First-principles data

When hydrolytic cleavage of the tantalum–oxygen bond of the Ta₂O₅ model compound TaO(OH)₂-OTaO(OH)₂ by H2O in an aqueous medium (neat H₂O, hydrolytic route, 2 added explicit H₂O) is calculated with LC-ωPBE-D3(BJ)/SMD//B3LYP-D4 (remark: this method missed its lab check; the change with temperature is unreliable; rough, as its top isn't a saddle; the metal has fewer neighbors than in many solids, so may react far more easily than its film; the metal may hold too few waters; ωB97M-V's barriers on metals are below measured ones; forms with a further bridge, which can be much lower, were left out), the log10 of the Eyring rate per bond in s⁻¹ (80 °C, in pure water) is 4.8 and the log10 of the Eyring rate per bond in s⁻¹ (160 °C, in pure water) is 6.4.
When a free-standing wire, 1.6 nm across and running along [100], of cubic TiN (Fm3̄m) (90 atoms per unit cell, composition Ti₄₅N₄₅, T = 300 K, transport along the wire axis) is calculated with RPBE on rescaled r2SCAN geometries (remark: not checked against measurements), the ballistic conductance is 26.9 G₀, the ballistic conductance per cross-sectional area is 1.01 ×10¹⁵ S/m², the ratio to the bulk's ballistic conductance per area is 0.921 and the ratio to the bulk's conductivity (at the same constant relaxation time) is 0.663.
When a free-standing Hf₀.₅Zr₀.₅O₂ slab (parent phase: monoclinic P21/c, orientation: (110), cation layers: 8) (alternating Hf/Zr layers, coverage of 3 NH₃ per 38 Å² surface cell on each side) is calculated with r2SCAN+rVV10 (remark: not checked against measurements; some molecules are loosely bound and turn easily; sensitive to the arrangement of H), the spacing between cation layers 7 and 8 (counted from the face with the higher vacuum level) is 1.440 Å.
We ran RPBE//rev-vdW-DF2 on RhH(CO)₄* + O* → RhH(CO)₃* + CO₂* on Rh(111) (10.2 O/nm² precoverage) (A = 1.57 nm²) (remark: the barrier may be too high, as the path starts above the reactants' lowest state; the clean surface's cell may differ in width; the clean surface's value is doubtful) and found that its energy of the transition state less that on the clean surface, both relative to the gas is 3.69 eV.
When one impact of a neutral 15 eV Ar atom on free sheet of graphene (incident along the normal, aimed at a point 0.1 Å from the middle of the widest gap between the top atoms, on a line that passes 1.32 Å from C at the top and 1.36 Å from C at the top, slab at 0 K, depths below the host's highest atom, negative above it) is calculated with r2SCAN molecular dynamics (remark: one trajectory, not a mean), the kinetic energy of the projectile (at 1.3 fs) is 15.02 eV, the kinetic energy of the projectile (at 9 fs) is 14.59 eV, the kinetic energy of the projectile (at 16.9 fs) is 11.49 eV, the kinetic energy of the projectile (at 27.4 fs) is 2.18 eV, the kinetic energy of the projectile (at 32.5 fs) is 0.19 eV and the kinetic energy of the projectile (at 63.7 fs) is 1.48 eV.
When Cl on N's site in BN (F-43m) (charge +1, 1 unpaired electron) is calculated with HSE06 (partly with r2SCAN force constants) + T-matrix (remark: not checked against measurements; the defect's scattering is probably a little low; a charged defect's resonance can depend on the cell's size; leaves out scattering by the defect's spin or reorientation), the lowest resonant phonon-scattering frequency (sharp or broad, from the scattering phase shifts) is 11 THz.
We ran binary-encounter-Bethe (BEB) theory on Hartree-Fock orbitals with an ωB97M-V threshold on gaseous InH2Br (name: bromodihydridoindium) (remark: this method missed its lab check) and found that its peak total electron-impact ionization cross section is 8.92 Å².
We ran HSE06 on the complex formed by a substitutional iron impurity at the gallium site and a substitutional magnesium impurity at the gallium site in wurtzite GaN (charge 0, spin 2, about Cs symmetry, nucleus: Ga with 4 N at 1.91 to 1.98 Å, 3.21 Å from the atom with the most spin, mean of 2 alike) (remark: the sign means little, as η is near 1) and found that its quadrupole coupling eQVzz/h of ⁶⁹Ga is 11.9 MHz and its field-gradient asymmetry η is 0.98.
We ran DD-PBE0 on HSE06 geometries on the complex formed by a substitutional nitrogen impurity at the oxygen site and a substitutional tantalum impurity at the zirconium site in monoclinic ZrO₂ (charge -1, spin 1/2, on the O site with 4 Zr at a mean 2.21 Å, about C1 symmetry, nucleus: O with 3 Zr at 2.15 to 2.28 Å and 1 Ta at 2.26 Å, 2.26 Å from the atom with the most spin) and found that its isotropic ¹⁷O hyperfine coupling a is 0.35 MHz, its axial ¹⁷O hyperfine coupling b (A∥ = a + 2b) is -3.15 MHz, its quadrupole coupling eQVzz/h of ¹⁷O is 0.81 MHz and its net spin on the atom (in its Voronoi cell) is 0.030 electrons.
We ran HSE06 ΔSCF on r2SCAN+rVV10 geometries on a C atom (bonded to H and 2 C; one of 5 alike) of intact adsorbed benzaldehyde on amorphous HfO2 with 6.7 OH per nm² (coverage 0.84 per nm²) (remark: not checked against measurements; one small patch, and a learned potential made the glass; less sure, as electrons probably drifted into a level that the hole pulls down) and found that its core-level C 1s binding-energy shift (relative to C bonded to H and 2 C in gaseous benzaldehyde, a mean over 5 such atoms) is -0.67 eV.
We ran ωB97M-V/SMD//B3LYP-D4 on the second transition state in the aqueous oxidation of the Si-Si bond of SiF3-SiH2PH2 (a cluster model of phosphorus-doped silicon) by H2O2 (3 further explicit waters, etchant at 1 mol/L, multistep oxidation; at this point: H transfer) and found that its Si-Si Wiberg bond order (bond to the leaving group) is 0.86, its intrinsic atomic orbital charge on the central Si is 1.65 e and its intrinsic atomic orbital charge on the leaving Si is 0.28 e.
We ran HSE06 on r2SCAN+rVV10 geometries on perovskite SrHfO3 with 1 In for Hf and 1 Ta for Hf in 8 formula units (lowest arrangement found, stress-free, space group P-1) (remark: not checked against measurements) and found that its calculated band gap is 4.82 eV.